Calculated properties

PdSnSe (#198) by r2SCAN -> ρ 7.95 g/cm³, ΔE vs. competing phases 10 meV/atom, crystal binding energy relative to isolated atoms 3.79 eV atom⁻¹, density of states at the Fermi energy 0.12 per eV per atom
Pr2Ni2Cd (#127) by r2SCAN -> ρ 7.78 g/cm³, ΔE vs. competing phases 22 meV/atom, density of states at the Fermi energy 0.63 per eV per atom
monoclinic barium magnesium disilicate by r²SCAN+rVV10 -> ρ 4.39 g/cm³, ΔE vs. competing phases -14 meV/atom, crystal binding energy relative to isolated atoms 6.25 eV atom⁻¹; vs measured: Ba2MgSi2O7 (phase not stated): density = 4.26 g/cm³ (Eu-doped)
CdMn4Se8 (#216) by r2SCAN -> ρ 5.32 g/cm³, ΔE vs. competing phases 40 meV/atom, crystal binding energy relative to isolated atoms 3.33 eV atom⁻¹, density of states at the Fermi energy 0.38 per eV per atom
cubic antiperovskite manganese copper nitride by r2SCAN -> ρ 6.60 g/cm³, ΔE vs. competing phases 24 meV/atom, crystal binding energy relative to isolated atoms 4.00 eV atom⁻¹, density of states at the Fermi energy 0.29 per eV per atom
Na8BeAl4Si7O24Cl2 (#81) by r2SCAN -> ρ 2.32 g/cm³, ΔE vs. competing phases 9 meV/atom, crystal binding energy relative to isolated atoms 5.70 eV atom⁻¹
Hf2ZrGaC (#63) by r2SCAN -> ρ 10.22 g/cm³, ΔE vs. competing phases 3 meV/atom, crystal binding energy relative to isolated atoms 6.55 eV atom⁻¹, density of states at the Fermi energy 0.50 per eV per atom
Ca4Al2Si2O11 (#15) by r²SCAN+rVV10 -> ρ 3.65 g/cm³, ΔE vs. competing phases 28 meV/atom, crystal binding energy relative to isolated atoms 6.36 eV atom⁻¹
SrCoRuO5 (#15) by r²SCAN+U -> ρ 5.28 g/cm³, ΔE vs. competing phases 38 meV/atom
ZrMn2 (#194) by r2SCAN -> ρ 6.68 g/cm³, ΔE vs. competing phases -69 meV/atom, crystal binding energy relative to isolated atoms 4.21 eV atom⁻¹, density of states at the Fermi energy 0.49 per eV per atom
Ti3In2 (R-3m) by r2SCAN -> ρ 6.52 g/cm³, ΔE vs. competing phases 38 meV/atom, crystal binding energy relative to isolated atoms 3.97 eV atom⁻¹, density of states at the Fermi energy 0.49 per eV per atom
Sr7Pb3N2 (#65) by r2SCAN -> ρ 5.90 g/cm³, ΔE vs. competing phases -32 meV/atom, crystal binding energy relative to isolated atoms 3.34 eV atom⁻¹, density of states at the Fermi energy 0.13 per eV per atom
olivine-type CaMgGeO4 by r²SCAN+rVV10 -> ρ 3.77 g/cm³, ΔE vs. competing phases 5 meV/atom, crystal binding energy relative to isolated atoms 5.52 eV atom⁻¹
rock salt tin antimonide by r²SCAN+rVV10 -> ρ 7.02 g/cm³, ΔE vs. competing phases 6 meV/atom, crystal binding energy relative to isolated atoms 3.14 eV atom⁻¹, density of states at the Fermi energy 0.37 per eV per atom; vs measured: density = 6.94 g/cm³ (B1)
SrCoSi (P4/nmm) by r2SCAN -> ρ 4.23 g/cm³, ΔE vs. competing phases -15 meV/atom, crystal binding energy relative to isolated atoms 4.14 eV atom⁻¹, density of states at the Fermi energy 0.48 per eV per atom
Zr3MnOs2 (#123) by r2SCAN -> ρ 10.98 g/cm³, ΔE vs. competing phases 50 meV/atom, crystal binding energy relative to isolated atoms 6.50 eV atom⁻¹, density of states at the Fermi energy 0.66 per eV per atom
defect chalcopyrite zinc aluminum telluride by r²SCAN+rVV10 -> ρ 4.91 g/cm³, ΔE vs. competing phases -24 meV/atom, crystal binding energy relative to isolated atoms 3.29 eV atom⁻¹; vs measured: density = 4.95 g/cm³ (defect chalcopyrite (uncertain))
LiCuO (#139) by r2SCAN -> ρ 4.26 g/cm³, crystal binding energy relative to isolated atoms 4.07 eV atom⁻¹
UIr3B2 (P6/mmm) by r2SCAN -> ρ 17.10 g/cm³, ΔE vs. competing phases -15 meV/atom, crystal binding energy relative to isolated atoms 7.15 eV atom⁻¹, density of states at the Fermi energy 0.37 per eV per atom
magnesium orthotellurate (#148) by r²SCAN+rVV10 -> ρ 4.53 g/cm³, ΔE vs. competing phases -47 meV/atom, crystal binding energy relative to isolated atoms 4.90 eV atom⁻¹; vs measured: density = 4.45 g/cm³ (single crystal, X-ray density, X-ray diffraction)
MgBe2As2 (#164) by r2SCAN -> ρ 4.02 g/cm³, ΔE vs. competing phases -55 meV/atom, crystal binding energy relative to isolated atoms 3.45 eV atom⁻¹
Sc2CoAl4Si2 (#139) by r2SCAN -> ρ 3.52 g/cm³, ΔE vs. competing phases -10 meV/atom, crystal binding energy relative to isolated atoms 4.64 eV atom⁻¹, density of states at the Fermi energy 0.23 per eV per atom
Be2GeSiN4 (#82) by r2SCAN -> ρ 4.13 g/cm³, ΔE vs. competing phases 7 meV/atom, crystal binding energy relative to isolated atoms 5.47 eV atom⁻¹
Fe3CoAl4 (#123) by r2SCAN -> ρ 5.66 g/cm³, ΔE vs. competing phases 15 meV/atom, crystal binding energy relative to isolated atoms 4.44 eV atom⁻¹, density of states at the Fermi energy 0.23 per eV per atom